WN₂ [#166] by GGA-PBEsol → enthalpy of formation 0.18 eV atom⁻¹